Simulation summary

The (010) surface of Fr2Zn2Te3 (C2/m) (11.2 Å film) was studied in mBEEF (remark: doubtful: it includes the strain energy of another functional's geometry), where its surface energy σ equals 0.11 J/m².

Within N12, the (10-10) face of trigonal As2 In6 N3 P1 (P31m, no. 157) (17.3 Å film) (remark: doubtful: it includes the strain energy of another functional's geometry) is found to have a surface energy σ of 0.02 J/m².

The (110) face of tetragonal Bi1 Ga1 Pt2 Zr2 (I-42d, no. 122) (11.2 Å film) was studied in HSE06 (remark: doubtful: it includes the strain energy of another functional's geometry), where its surface energy σ equals 1.73 J/m².

Within r²SCAN, the (100) face of orthorhombic F3 H1 Mg1 Rb2 (Immm, no. 71) (4.0 Å film) is found to have a surface energy σ of 0.35 J/m².

Within SG4, the (100) face of tetragonal Al4 La1 Nb2 (I4/mmm, no. 139) (10.5 Å film) (remark: doubtful: it includes the strain energy of another functional's geometry) is found to have a surface energy σ of 1.80 J/m².

The (100) face of monoclinic S5 Te1 Zn6 (C2, no. 5) (17.4 Å film) was studied in r²SCAN+D3(BJ)-ATM, where its surface energy σ equals 0.65 J/m².

Within PET-OMat-S (machine-learned potential), the (001) face of monoclinic Ga4 Pt2 Y3 (C2/m, no. 12) (15.4 Å film) is found to have a surface energy σ of 1.04 J/m².

The (110) surface of AgZn2Ga (P4/mmm) (9.6 Å film) was studied in r²SCAN, where its surface energy σ equals 0.44 J/m².

Within PBEsol, the (010) face of monoclinic Cu2SiS3 (Cc, no. 9) (5.5 Å film) is found to have a surface energy σ of 0.44 J/m².

Within PBEsol, the (100) face of tetragonal Ba1 Ca2 O1 Sb2 Sr1 (I4mm, no. 107) (7.2 Å film) is found to have a surface energy σ of 0.95 J/m².

The (100) face of monoclinic Ac1 H1 O2 (P21, no. 4) (17.0 Å film) was studied in SevenNet-l3i5 (machine-learned potential) (remark: doubtful), where its surface energy σ equals 0.45 J/m².

The (100) surface of BaRuRhP2 (I-4m2) (4.0 Å film) was studied in r²SCAN, where its surface energy σ equals 1.35 J/m².

Within PBEsol, the (11-20) face of trigonal As2 Yb1 Zn2 (P-3m1, no. 164) (6.2 Å film) is found to have a surface energy σ of 0.86 J/m².

Within GAM, the (001) face of orthorhombic Ca3 Cu1 Rh1 (Pmmn, no. 59) (6.5 Å film) is found to have a surface energy σ of 0.60 J/m².

The (110) face of orthorhombic C3 Si2 Ta1 (Cmc21, no. 36) (14.8 Å film) was studied in optB86b-vdW (remark: doubtful: it includes the strain energy of another functional's geometry), where its surface energy σ equals 2.58 J/m².

The (100) face of monoclinic Ba1 Bi1 Ge1 Pt2 (P21/m, no. 11) (14.3 Å film) was studied in PBEsol, where its surface energy σ equals 0.71 J/m².